Computed values

When P_Al in wurtzite aluminum nitride (total magnetization (μB): 1 for q = +1, 0 for q = 0, metastable minimum for q = 0) is calculated with hybrid DFT (HSE06) (remark: one charge is never the lowest (negative U); such energies were too low in their lab check), the E_abs for electron photoemission to the conduction band from q = 0 (vertical) is 4.17 eV and the vertical emission energy for radiative capture of a hole by the defect in charge state 0 is 1.42 eV.
When Ni_i in monoclinic hafnia [P21/c, #14] (total magnetic moment 1 μB for q = -1 and 0 μB for q = -2) is calculated with DFT (r2SCAN) (remark: one charge is never the lowest (negative U); such energies were too low in their lab check), the E_abs for electron photoemission to the conduction band from q = -2 (vertical) is 2.09 eV.
We ran DD-r2SCAN on Sr on Zr's site in monoclinic ZrO2 [P21/c] (net spin 0 μB at charge 0 and 1 μB at charge -1, in a metastable form at charge -1) (remark: one charge is never the lowest (negative U); the host also self-traps holes; such values missed their lab check) and found that its vertical photoionization energy for hole emission from charge state 0 is 5.86 eV.
We ran HISS on the Bi_Si-C_Si complex in diamond cubic silicon [Fd-3m, #227] (total magnetic moment 1 μB for q = 0 and 0 μB for q = -1) (remark: such values missed their lab check) and found that its E_abs for electron photoemission to the conduction band from q = -1 (vertical) is 0.30 eV and its vertical emission energy for radiative capture of a hole by the defect in charge state -1 is 1.13 eV.
When Y on Zr's site next to interstitial H in HfZrO4 [Pc] (net spin 1 μB at charge -1 and 0 μB at charge -2, in a metastable form at charge -2) is calculated with DD-r2SCAN (remark: one charge is never the lowest (negative U); such values missed their lab check), the E_abs for electron photoemission to the conduction band from q = -2 (vertical) is 5.25 eV.
When the W_In-Vac_Zn complex in IGZO [P2/m, #10] (cation-ordered model, 6-fold O-coordinated In site, mean neighbour distance 2.19 Å, spin moment 0 μB at charge +1 and 1 μB at charge 0) is calculated with DFT (r2SCAN) (remark: one charge would lose its carrier to a band; such energies were too low in their lab check), the E_abs for electron photoemission to the conduction band from q = 0 (vertical) is 0.60 eV and the vertical emission energy for radiative capture of a hole by the defect in charge state 0 is 1.19 eV.
When Cl_O in cubic yttria (total magnetic moment 0 μB for q = +1 and 1 μB for q = 0) is calculated with hybrid DFT (HSE06) (remark: such energies were too low in their lab check), the E_abs for electron photoemission to the conduction band from q = 0 (vertical) is 2.08 eV.
We ran DD-r2SCAN on P_Si in disilicon dinitride oxide [Cmc21, #36] (total magnetic moment 0 μB for q = +1 and 1 μB for q = 0) (remark: one charge is never the lowest (negative U); such values missed their lab check) and found that its E_abs for electron photoemission to the conduction band from q = 0 (vertical) is 4.68 eV and its vertical emission energy for radiative capture of a hole by the defect in charge state 0 is 3.37 eV.
When Tc_Si in α-quartz silicon dioxide (total magnetization (μB): 3 for q = -2, 4 for q = -3, metastable minimum for q = -2) is calculated with hybrid DFT (HSE06) (remark: an unsure charge correction; such energies were too low in their lab check), the E_abs for electron photoemission to the conduction band from q = -3 (vertical) is 1.97 eV and the vertical emission energy for radiative capture of a hole by the defect in charge state -3 is 5.85 eV.
When As_O in bixbyite indium(III) oxide [Ia-3, #206] (total magnetization (μB): 0 for q = +5, 1 for q = +4, metastable minimum for q = +5) is calculated with DD-r2SCAN (remark: it has rearranged away from the named sites; one charge is never the lowest (negative U); an unsure charge correction; such values missed their lab check), the E_abs for electron photoemission to the conduction band from q = +4 (vertical) is 3.22 eV.
We ran DFT (r2SCAN) on the N_C-Vac_Si complex in 4H-silicon carbide (C_h–Si_k site pair, total magnetization 1 μ_B (q = -2) and 0 μ_B (q = -3)) (remark: such energies were too low in their lab check) and found that its E_abs for electron photoemission to the conduction band from q = -3 (vertical) is 0.57 eV and its vertical emission energy for radiative capture of a hole by the defect in charge state -3 is 2.04 eV.
We ran DD-r2SCAN on interstitial H in cubic Sc2O3 [Ia-3] (net spin 0 μB at charge +1 and 1 μB at charge 0) (remark: one charge is never the lowest (negative U); such values missed their lab check) and found that its E_abs for electron photoemission to the conduction band from q = 0 (vertical) is 6.15 eV and its vertical emission energy for radiative capture of a hole by the defect in charge state 0 is 0.56 eV.
We ran DFT (r2SCAN) on Sn_La in hexagonal lanthana [P-3m1, #164] (total magnetization (μB): 0 for q = -1, 1 for q = -2, metastable minimum for q = -1) (remark: one charge is never the lowest (negative U); one charge would lose its carrier to a band; such energies were too low in their lab check) and found that its E_abs for electron photoemission to the conduction band from q = -2 (vertical) is 1.74 eV.
When F on O's site next to a vacancy of Ga in β-Ga2O3 [C2/m] (on the Ga site with 4 O neighbours at a mean 1.84 Å and the O site with 3 Ga neighbours at a mean 1.91 Å, net spin 3 μB at charge +1 and 2 μB at charge 0, in a metastable form at charge 0) is calculated with DFT (r2SCAN) (remark: the spin is unsure; the host also self-traps holes; such energies were too low in their lab check), the vertical photoionization energy for hole emission from charge state +1 is 1.28 eV.
When Re on Ti's site in rutile TiO2 [P42/mnm] (net spin 3 μB at charge 0 and 4 μB at charge -1) is calculated with DD-r2SCAN (remark: the spin is unsure; depends on the cell's size; such values missed their lab check), the E_abs for electron photoemission to the conduction band from q = -1 (vertical) is 1.13 eV.
We ran hybrid DFT (HSE06) on Si_B in boron nitride [F-43m, #216] (total magnetic moment 1 μB for q = 0 and 0 μB for q = -1) (remark: one charge is never the lowest (negative U); such energies were too low in their lab check) and found that its E_abs for electron photoemission to the conduction band from q = -1 (vertical) is 3.24 eV and its vertical emission energy for radiative capture of a hole by the defect in charge state -1 is 2.55 eV.
When Bi on Ge's site next to S on Ge's site in diamond-cubic Ge [Fd-3m] (net spin 0 μB at charge +1 and 1 μB at charge 0) is calculated with hybrid DFT (HSE06) (remark: it has rearranged away from the named sites; one charge is never the lowest (negative U); such energies were too low in their lab check), the E_abs for electron photoemission to the conduction band from q = 0 (vertical) is 0.41 eV and the vertical emission energy for radiative capture of a hole by the defect in charge state 0 is 0.39 eV.
When Si_Al in corundum (aluminum oxide) (total magnetization (μB): 1 for q = 0, 0 for q = -1, metastable minimum for q = -1) is calculated with hybrid DFT (HSE06) (remark: one charge is never the lowest (negative U); such energies were too low in their lab check), the E_abs for electron photoemission to the conduction band from q = -1 (vertical) is 3.08 eV and the vertical emission energy for radiative capture of a hole by the defect in charge state -1 is 5.04 eV.
When Sb_In in zinc-blende indium(III) phosphide [F-43m, #216] (total magnetic moment 1 μB for q = +1 and 0 μB for q = 0) is calculated with DFT (r2SCAN) (remark: such energies were too low in their lab check), the E_abs for electron photoemission to the conduction band from q = 0 (vertical) is 0.31 eV and the vertical emission energy for radiative capture of a hole by the defect in charge state 0 is 0.72 eV.
We ran HISS on Ti on Si's site next to interstitial H in beta-Si3N4 [P63/m] (net spin 1 μB at charge -2 and 0 μB at charge -3, in a metastable form at charge -2) (remark: a lower electronic state was found; the pair isn't bound at some charges; such values missed their lab check) and found that its E_abs for electron photoemission to the conduction band from q = -3 (vertical) is 1.91 eV and its vertical emission energy for radiative capture of a hole by the defect in charge state -3 is 4.72 eV.
We ran hybrid DFT (HSE06) on Sb_Hf in zircon-type hafnium orthosilicate (total magnetic moment 1 μB for q = -4 and 0 μB for q = -5) (remark: one charge is never the lowest (negative U); it has rearranged away from the named sites; an unsure charge correction; such energies were too low in their lab check) and found that its E_abs for electron photoemission to the conduction band from q = -5 (vertical) is 2.05 eV and its vertical emission energy for radiative capture of a hole by the defect in charge state -5 is 5.19 eV.